DFT results

1. Ni4Au2Cu3 intermetallic (C2/m): r2SCAN meta-GGA ΔH_f 0.08 eV per atom
2. In6Ga2TeSe7 (Cm): rVV10 ΔH_f -0.46 eV per atom
3. Ti2Co3NiAl10 intermetallic (Amm2): HSE06 hybrid DFT ΔH_f -0.48 eV per atom
4. barium iron tin oxide (Ba3Fe2SnO9) (P-3m1): DFT (PBEsol) ΔH_f -2.08 eV per atom
5. zirconium sulfide (Zr5S2) (C2/c): r2SCAN meta-GGA ΔH_f -1.04 eV per atom
6. Sn3Ge3Si (Cm): mBEEF (remark: doubtful: it includes the strain energy of another functional's geometry) ΔH_f 0.09 eV per atom
7. tungsten titanium vanadium oxide (WTi2VO8) (Cmmm): DFT (PBEsol) (remark: not the ground state) ΔH_f -2.66 eV per atom
8. Nb3CoSb (P21/m): HSE06 hybrid DFT ΔH_f -0.09 eV per atom
9. NbCo3 (R-3m): SevenNet-l3i5 (machine-learned potential) ΔH_f -0.19 eV per atom [experiment: NbCo3 (phase not stated): formation enthalpy = -14.1 kcal/mol (298 K)]
10. IrAl3 (Cmcm): MS-B86bl (remark: doubtful: it includes the strain energy of another functional's geometry) ΔH_f -0.65 eV per atom
11. tantalum niobium nitride (Ta3Nb5N12) (Pm): HSE06 hybrid DFT (remark: doubtful: it includes the strain energy of another functional's geometry) ΔH_f -1.06 eV per atom
12. zirconium cobalt germanide (Zr3CoGe2) (Pnma): MACE-MPA-0 (machine-learned potential) ΔH_f -0.71 eV per atom
13. Mg3CdCu6Ga2 intermetallic (P3m1): r2SCAN meta-GGA ΔH_f -0.20 eV per atom
14. PbBrI (P-62m): r2SCAN-L ΔH_f -1.01 eV per atom
15. Mg2In7 intermetallic (P-31m): DFT-LDA (remark: doubtful: it includes the strain energy of another functional's geometry) ΔH_f -0.05 eV per atom
16. Sr4CaZn intermetallic (P4/mmm): DFT (PBEsol) ΔH_f -0.04 eV per atom
17. CoIr2Cu3Al3 intermetallic (Fmm2): PET-OMat-S (machine-learned potential) ΔH_f -0.35 eV per atom
18. magnesium cadmium selenide (MgCd2Se3) (Cc): r2SCAN+rVV10 (remark: doubtful: it includes the strain energy of another functional's geometry) ΔH_f -0.96 eV per atom
19. Ga2AlZn3Au3Ti3 (P-1): BEEF-vdW ΔH_f -0.32 eV per atom
20. Co3Zn intermetallic (R-3m): HSE06 hybrid DFT (remark: doubtful: it includes the strain energy of another functional's geometry) ΔH_f -0.04 eV per atom
21. ZnMgGeO4 (Cm): DFT-LDA (remark: doubtful: it includes the strain energy of another functional's geometry) ΔH_f -2.05 eV per atom
22. BiLa2Mg2SbO (Cmcm): MACE-MPA-0 (machine-learned potential) ΔH_f -1.34 eV per atom
23. LaS2 (Immm): r2SCAN meta-GGA ΔH_f -2.13 eV per atom [experiment: LaS2 (phase not stated): formation enthalpy = -156.7 kcal/mol (298 K)]
24. calcium niobium boride (CaNbB4) (P6/mmm): r2SCAN meta-GGA ΔH_f -0.59 eV per atom